Calculated properties

formula	symmetry	case	functional	result	experimental value
Ba-Mg-Al compound BaMg<sub>2</sub>Al<sub>3</sub>	P6/mmm	-	GGA-PBEsol	energy of formation -0.14 eV/atom	-
calcium tin arsenide CaSn<sub>2</sub>As<sub>2</sub>	R-3m	-	r2SCAN with spin-orbit coupling	inversion energy by r2SCAN (negative if inverted) -0.19 eV	-
strontium magnesium molybdenum nitride SrMg<sub>2</sub>MoN<sub>4</sub>	I-42m	-	r²SCAN	density 4.33 g/cm³; energy above competing phases 52 meV/atom; cohesive energy 4.74 eV/atom	-
tellurium(IV) oxide	P2<sub>1</sub>/c	-	r²SCAN	density 5.50 g/cm³; energy above competing phases -60 meV/atom; cohesive energy 3.70 eV/atom	TeO2 (P41212): density = 5.9 g/cm³, cohesive energy = 241.8 kcal/mol
cesium phosphide CsP<sub>2</sub>	P2<sub>1</sub>/m	treated as non-magnetic	r2SCAN+rVV10	volume 36.4 Å³/atom	-
Ca5Zn3Ga3	Amm2	-	r2SCAN+rVV10	theoretical band gap 0.00 eV	-
Hf<sub>5</sub>CN<sub>4</sub>	R-3m	-	r²SCAN	share of sunlight that a flat surface absorbs 17 %; plasmonic quality −ε1/ε2 at 633 nm 6.60; reflectance at 633 nm 92 %; contrast of the reflectance between polarisations at 633 nm 4 points; ratio of the second-greatest to the greatest of the three principal plasma energies 1	-
CsTaTe3	P63/mmc	-	r2SCAN+rVV10	highest plasma frequency 1.15 eV; ratio of the highest to the middle plasma frequency 1.1	-